- CdAl2SeTe3 (P1), +1.5% uniaxial strain along [010]: DFT (r2SCAN) maximum first-shell Te–neighbour separation r<sub>max</sub> 2.848 Å, mean ε<sub>trans</sub> -0.466 %
- Cd3Zn2STe4 (Cm), -1.2% biaxial strain in the (010) plane: hybrid DFT (HSE06) maximum first-shell Te–neighbour separation r<sub>max</sub> 2.831 Å, perpendicular strain ε<sub>⊥</sub> along the (010) normal 1.000 %